{"compound": "LiLaAl2B6", "space_group": "I4/mmm", "method": "PBE", "volume per atom [Å3/atom]": 12.6}
{"compound": "Li3Co2(PO4)(P2O7)", "space_group": "P1, No. 1", "system": "element: Li", "method": "r2SCAN", "average lithium binding energy Eb [eV/atom]": 4.03, "average open-circuit voltage (OCV) for full lithium removal [V]": 4.03, "relative volume increase over the lattice with all lithium extracted [%]": 12.5, "energy above competing phases after complete Li removal [meV/atom]": 54, "gravimetric energy density as a cathode for Li-ion batteries [Wh/kg]": 795}
{"compound": "NaLiSi3O7", "space_group": "Pca21, No. 29", "method": "r2SCAN", "calculated smallest direct gap [eV]": 5.76}
{"compound": "Mn2CrF6", "space_group": "P21/c", "method": "r²SCAN+rVV10", "theoretical density [g/cm3]": 4.02, "decomposition energy ΔEd (compound minus competing phases) [meV/atom]": 43, "atomisation energy per atom [eV/atom]": 4.60}
{"compound": "K2HgPdF6", "space_group": "Fm-3m, No. 225", "method": "HSE06", "calculated energy gap [eV]": 2.37}
{"compound": "CsSnVSe4", "space_group": "P21", "method": "HSE06", "calculated energy gap [eV]": 1.84}
{"compound": "La4Mg2PdGe3", "space_group": "Immm, No. 71", "method": "r2SCAN", "theoretical density [g/cm3]": 5.92, "decomposition energy ΔEd (compound minus competing phases) [meV/atom]": 54, "atomisation energy per atom [eV/atom]": 4.27, "N(EF) [per eV per atom]": 0.68}
{"compound": "CaUO4", "space_group": "Cmmm", "system": "no spin", "experiment": "CaUO4 (R-3m): density = 7.45 g/cm³", "method": "r2SCAN", "theoretical density [g/cm3]": 6.41, "atomisation energy per atom [eV/atom]": 6.56}
{"compound": "LiTi2S4", "space_group": "P-3m1, No. 164", "method": "r2SCAN", "volume per atom [Å3/atom]": 17.7}
{"compound": "Ba2BiVO6", "space_group": "Cmc21, No. 36", "method": "r2SCAN", "theoretical density [g/cm3]": 5.56, "decomposition energy ΔEd (compound minus competing phases) [meV/atom]": 44, "atomisation energy per atom [eV/atom]": 5.45}
{"compound": "ErRhSi", "space_group": "Pnma", "method": "r2SCAN", "theoretical density [g/cm3]": 9.44, "N(EF) [per eV per atom]": 0.39}
{"compound": "AgSe5", "space_group": "C2, No. 5", "method": "r2SCAN", "volume per atom [Å3/atom]": 27.8}